DFT results

Calculations on Fe$_4$Co$_3$PdB$_4$ [No. 38] (shear strain of +5.4% between the [100] and [010] directions) with DFT-PBEsol yield a net spin moment of 0.8 Bohr magnetons per atom.
Calculations on NiZrGeAs [P4/nmm] (+1.5% shear strain between [110] and [001]) with DFT-PBEsol yield a net spin moment of 0.0 Bohr magnetons per atom.
Calculations on orthorhombic CuGeO$_3$ with HSE06+D3(BJ) yield a net spin moment of 0.2 Bohr magnetons per atom.
With DFT-PBEsol, we obtain for Np$_2$Rh$_2$Sn [No. 127] a net spin moment of 1.3 Bohr magnetons per atom.
With PBEsol+SOC, we obtain for weberite-type Gd$_3$NbO$_7$ [No. 20] a net spin moment of 1.9 Bohr magnetons per atom.
With r²SCAN+D3(BJ), we obtain for VSn$_2$SSe$_5$ [No. 156] a net spin moment of 0.1 Bohr magnetons per atom.
With GAM, we obtain for L12 Mn$_3$Ge ((111) biaxial strain, ε = +0.8%) a net spin moment of 2.8 Bohr magnetons per atom. Experiment gives unstrained Mn3Ge (D0_22, I4/mmm) a saturation moment per atom of 0.23 μB (298 K, composition Mn3.4Ge).
With r²SCAN+SOC, we obtain for Ce$_2$Ag$_2$O$_2$TeS [No. 74] a net spin moment of 0.2 Bohr magnetons per atom.
Calculations on MnIrNiAl [No. 47] with PBEsol+SOC yield a net spin moment of 1.1 Bohr magnetons per atom.
Calculations on V$_3$MnGa$_2$C$_2$ [No. 164] (P$\bar{3}$m1 atomic arrangement with 17% mixed pairs) with DFT-PBEsol yield a net spin moment of 0.2 Bohr magnetons per atom.
With OFR2, we obtain for Cr$_3$Te$_2$Se$_2$ [No. 12] (in the ferromagnetic phase) a net spin moment of 1.4 Bohr magnetons per atom.
With DFT (r2SCAN), we obtain for Mn$_2$Hg$_3$Se$_2$Te$_3$ [No. 12] a net spin moment of 0.6 Bohr magnetons per atom.